crystal  functional  distance to the closest S atom at the transition state for the easiest surface hop [Å]  zTS − z_top(clean) for the lowest-barrier hop [Å]  Bader partial charge at the lowest-barrier hop's transition state [e]  absolute value of the Hirshfeld-projected spin moment on the adatom, easiest-hop TS [μB]
Ru_1 on monolayer MoS2  r²SCAN+rVV10  2.20  1.26  0.48  1.64